Computed values

HSE06 gives an O atom (bonded to 3 La at 2.26 to 2.37 Å; 3.8 Å from the defect's centre; 6.2 Å into the amorphous La2O3 from the interface) at an O vacancy (charge +1; spin moment 1 μB; 3.5 Å into the amorphous La2O3 from the interface) in a stack of non-crystalline La2O3 layer over a non-crystalline HfO2 underlayer (remark: one small model of the interface) an intrinsic-atomic-orbital (IAO) charge of O (ground state) of -0.71 e.
HSE06 on r2SCAN geometries gives an O atom (bonded to 3 Ga; 2.83 Å from the defect) at an O vacancy holding two H (charge 0; as two H on metals; the missing O was bonded to 3 Ga; nearest metals Ga at 1.9 Å, Ga at 2.3 Å, Ga at 2.7 Å, Ga at 3.0 Å and Ga at 3.3 Å) in amorphous In-Ga oxide (In:Ga = 1:2) (remark: such values missed their lab check; a learned potential made the glass; includes a lasting rearrangement of the glass) a quadrupole coupling C_Q of ¹⁷O of 5.62 MHz.
HSE06-D3(BJ)//r2SCAN+rVV10 with a ωB97M-V cluster correction predicts that the etch step (*O)3Si(OH) + H2O(g) → (*O)2Si(OH)2 + *OH (H2O breaking the Si-O back bond) on hydroxylated α-quartz SiO2(10-10) with 7.6 vicinal silanols nm⁻² (periodic slab with a lateral area of 1.31 nm²) (remark: not checked against measurements) has an adsorption energy before reaction (negative if bound) of -0.61 eV and a reaction energy (from the separated reactants to the product) of 0.15 eV.
HSE06 ΔSCF on r2SCAN+rVV10 geometries predicts that a C atom (in C6H4N3; bonded to N and 2 C; one of 2 alike) of reacted benzotriazole (split into C6H4N3 (on Hf) and H (on O)) on bare monoclinic HfO2(-111) (coverage 0.76 per nm²) (remark: its lab check passed, but had no case like this; other products may be lower) has a core-level C 1s binding energy (from the vacuum level of the adsorbate-free surface, calibrated to one measured line) of 290.31 eV.
HSE06-D3(BJ) on r2SCAN+rVV10 geometries gives a bilayer of GaSe-type Ga2SSe (Se-Ga-Ga-S from the bottom) on SnS2 midway between AbC AccA and AbC BaaB stacking (site letters run upward, cations lowercase and anions uppercase, layers constrained to equal in-plane lattice constants) (remark: not checked against measurements; sensitive to the layer spacing, which this method didn't relax) an energy relative to AbC AccA stacking of 25.19 meV per unit cell.
a mean-field microkinetic model on rev-vdW-DF2 (worse than guessing on published processes) gives the Mo5Si3 film grown by thermal ALD from successive Mo(C6H6)2, SiHCl3 and H2 exposures, in that order, on Si-terminated Mo5Si3(110) (doses: 10 Pa for 2 s then 100 Pa for 10 s then 100 Pa for 10 s, with 5 s purges) (remark: this model missed its lab check; the model has no sink for the precursor's carbon, so any that stays limits growth; some by-products' volatility is assumed; no growth of Mo5Si3, with solid MoC favoured; that may be false, as this functional puts deposition too far uphill; the lack of growth may be false, as a ligand can't leave in the model) a net Mo growth per cycle (400 °C) of 0.020 atoms/nm² and a net Si growth per cycle (400 °C) of 0.010 atoms/nm².
PBEsol ΔSCF on r2SCAN geometries predicts that a complex of antisite As on the B sublattice and Si on the B site in cubic BAs (charge -1, atom: As with 3 B at 2.04 to 2.06 Å and 1 As at 2.72 Å, bonded to the defect's own As) (remark: such values missed their lab check; one k-point can split like atoms by about 0.3 eV) has a core-level As 3d binding-energy shift (relative to the perfect crystal) of -1.32 eV.
binary-encounter-Bethe (BEB) theory on G0W0 levels//ωB97X-D3(BJ) gives gaseous VH4 (name: vanadium tetrahydride) (remark: not checked against measurements) a peak total electron-impact ionization cross section of 5.93 Å² and an electron energy at the peak of the ionization cross section of 71 eV.
transition-state theory on r2SCAN+rVV10 predicts that the etch step (*O)2Si(OH)2 + H2O(g) → (*O)Si(OH)3 + *OH (H2O breaking the Si-O back bond, with a neighbouring group of the surface as the proton's relay; once the site has reacted with 1 H2O) on amorphous Si2N2O terminated with 1.7 NH2, 3.4 OH and 3.4 NH groups per nm² (Si site with initial Si-O bond lengths of 1.60, 1.63, 1.63 and 1.63 Å, cleavage of the 1.63 Å bond, 1.18 nm² surface cell) (remark: this method missed its lab check on barriers; its edge-sharing tetrahedra may be unusually reactive; one patch of a glass that a learned potential made; one site of one small amorphous model; the surface is metastable, as it has a lower form) has a log10 of the rate of crossing the barrier in s⁻¹ (from the gas at 1 Torr, per free site, 250 °C) of -1.4, a log10 of the rate of crossing the barrier in s⁻¹ (from the gas at 1 Torr, per free site, 600 °C) of 0.0, a log10 of the rate constant of crossing the barrier in s⁻¹ (from the adsorbed state, 25 °C) of -5.0, a log10 of the rate constant of crossing the barrier in s⁻¹ (from the adsorbed state, 250 °C) of 2.7 and a log10 of the rate constant of crossing the barrier in s⁻¹ (from the adsorbed state, 600 °C) of 6.8.
r2SCAN with semicore states gives a Ga atom (bonded to 4 O at 1.84 to 1.87 Å) in a-Ga-Zn-O (cation ratio Ga:Zn = 5:1) (quenched structure 4, no defects) (remark: such values missed their lab check; a learned potential made the glass) a quadrupole coupling C_Q of ⁷¹Ga of 16.6 MHz.
HSE06 predicts that Be on Ga's site next to a vacancy of O in β-Ga2O3 (C2/m) (charge 0, spin 1/2, on the Ga site with 4 O at a mean 1.84 Å and the O site with 3 Ga at a mean 1.91 Å, about Cs symmetry, nucleus: Ga with 6 O at 1.93 to 2.12 Å, 3.08 Å from the atom with the most spin, mean of 2 alike) (remark: this charge is never the stable one) has a quadrupole coupling eQVzz/h of ⁶⁹Ga of 11.7 MHz, a field-gradient asymmetry η of 0.22, a net spin on the atom (in its Voronoi cell) of 0.003 electrons, a net s spin on the atom (in its PAW sphere) of 0.002 electrons and a net p spin on the atom (in its PAW sphere) of 0.001 electrons.
r2SCAN gives an O atom (bonded to 2 In and 1 Zn; 2.81 Å from the defect) at an O vacancy with one H 2.8 Å away (charge -1; as H on metal; the missing O was bonded to 3 In; the metals nearest to the vacant site are In at 1.9 Å, In at 2.0 Å, In at 2.5 Å, In at 3.1 Å and In at 3.2 Å) in amorphous In-Ga-Zn oxide (In:Ga:Zn = 4:2:3) (remark: such values missed their lab check; a learned potential made the glass; metals trap two of the electrons, and in HSE06 such forms are almost never as stable as charge +1) a quadrupole coupling C_Q of ¹⁷O of 5.15 MHz and a field-gradient asymmetry η of 0.62.
r2SCAN gives an O atom (bonded to 1 Ga and 2 Zn; 2.79 Å from the defect) at an O vacancy with two H 3.6 and 3.9 Å away (charge +2; as one H on metal and a hydroxyl; the missing O was bonded to 1 In and 3 Zn; the metals nearest to the vacant site are Zn at 1.7 Å, Zn at 2.2 Å, Zn at 2.2 Å, In at 2.5 Å and Zn at 3.0 Å) in amorphous multicomponent oxide with In, Ga and Zn cations in a mole ratio of 2:1:3 (remark: such values missed their lab check; a learned potential made the glass) a quadrupole coupling C_Q of ¹⁷O of -3.70 MHz and a field-gradient asymmetry η of 0.89.
HSE06 gives a complex of Y on the Zr site and an O vacancy in HfZrO4 (#7) (polar orthorhombic phase, Hf and Zr in alternate (001) planes, charge 0, spin 1/2, on the O site with 1 Hf and 2 Zr at a mean 2.11 Å, about C1 symmetry, nucleus: O with 2 Zr at 2.06 to 2.28 Å and 2 Hf at 2.13 to 2.25 Å, 5.48 Å from the atom with the most spin) a net p spin on the atom (in its PAW sphere) of 0.007 electrons.
RPBE predicts that NH2 on O-precovered Pt(111) (quarter monolayer, fcc hollows, 2×2 periodicity) (intact molecule, surface coverage 0.94 nm^-2) (remark: not checked against measurements) has an adsorption energy (negative if bound) of -1.70 eV.
r2SCAN+rVV10 gives one vanadium atom on an unsupported 1T-phase PtS2 monolayer with one sulfur vacancy on the upper side (as-landed position, atom supplied from below) (remark: this method missed its lab check) a height above the sheet's mid-plane of -2.40 Å.